Simulation summary

At the rev-vdW-DF2 level, subsurface interstitial P under the Co/Si-terminated CoSi2(110) surface (1.2 P atoms/nm², most stable site up to 2.15 Å deep) shows a vertical offset of P above the highest atoms of the clean substrate of -2.18 Å, a distance between P and the closest Co atom of 2.22 Å, a distance between P and the closest Si atom of 2.25 Å and a Bader charge of the phosphorus atom of -0.79 e.